Computed values

[r2SCAN] TiTaN2 [I4_1/amd], vacancy-mediated migration of Pt, alloy with ordered site occupancy, diffusing atom at a N lattice site, forming a pair with a missing N atom (remark: this method missed its lab check; diffusion in real samples may be far faster): activation energy of diffusion with equilibrium vacancies (against N2) = 4.30 eV
[r2SCAN] TiC [Fm-3m], vacancy-mediated migration of Y, substitutional on the Ti site, paired with a Ti vacancy, chemical potentials limited by the elemental phases or spontaneous vacancy formation, competing compounds neglected (remark: this method missed its lab check; an upper bound; a lower path may be missing; diffusion in real samples may be far faster): activation energy of diffusion with equilibrium vacancies (Ti-rich) = 9.56 eV, activation energy of diffusion with equilibrium vacancies (C-rich) = 8.76 eV
[r2SCAN] Mo3Al [Pm-3n], W migration by the vacancy mechanism, on Mo's site, paired with a vacancy of Mo, rich limits set by the pure elements or spontaneous vacancies, ignoring other compounds (remark: this method missed its lab check; diffusion in real samples may be far faster): activation energy of diffusion with equilibrium vacancies (Mo-rich) = 6.89 eV, activation energy of diffusion with equilibrium vacancies (Al-rich) = 6.55 eV
[r2SCAN] AuAl2 [Fm-3m], vacancy-mediated migration of Os, substitutional on the Al site, paired with an Al vacancy, chemical potentials limited by the elemental phases or spontaneous vacancy formation, competing compounds neglected (remark: this method missed its lab check; diffusion in real samples may be far faster): activation energy of diffusion with equilibrium vacancies (Au-rich) = 2.16 eV, activation energy of diffusion with equilibrium vacancies (Al-rich) = 2.89 eV
[PBEsol on r2SCAN geometries] Ni2Al3 [P-3m1], Ga migration by the vacancy mechanism, on Al's site, paired with a vacancy of Al, rich limits set by the pure elements or spontaneous vacancies, ignoring other compounds (remark: the same calculation in r2SCAN missed its lab check; an upper bound; diffusion in real samples may be far faster): activation energy of diffusion with equilibrium vacancies (Ni-rich) = 2.67 eV, activation energy of diffusion with equilibrium vacancies (Al-rich) = 3.71 eV
[optB86b-vdW on r2SCAN geometries] Ru2Al3 [I4/mmm], vacancy-mediated migration of K, substitutional on the Ru site, paired with a Ru vacancy, chemical potentials limited by the elemental phases or spontaneous vacancy formation, competing compounds neglected (remark: the same calculation in r2SCAN missed its lab check; may not be converged with the cell's size; diffusion in real samples may be far faster): activation energy of diffusion with equilibrium vacancies (Ru-rich) = 4.53 eV, activation energy of diffusion with equilibrium vacancies (Al-rich) = 2.85 eV
[PBEsol on r2SCAN geometries] TaN [P-6m2], vacancy-mediated migration of Ir, substitutional on the Ta site, paired with a Ta vacancy, chemical potentials limited by the elemental phases or spontaneous vacancy formation, competing compounds neglected (remark: the same calculation in r2SCAN missed its lab check; may not be converged with the cell's size; diffusion in real samples may be far faster): activation energy of diffusion with equilibrium vacancies (Ta-rich) = 6.11 eV, activation energy of diffusion with equilibrium vacancies (N-rich) = 3.44 eV
[RPBE on r2SCAN geometries] TaC [Fm-3m], vacancy-mediated migration of Os, substitutional on the Ta site, paired with a Ta vacancy, chemical potentials limited by the elemental phases or spontaneous vacancy formation, competing compounds neglected (remark: the same calculation in r2SCAN missed its lab check; diffusion in real samples may be far faster): activation energy of diffusion with equilibrium vacancies (Ta-rich) = 6.69 eV, activation energy of diffusion with equilibrium vacancies (C-rich) = 6.28 eV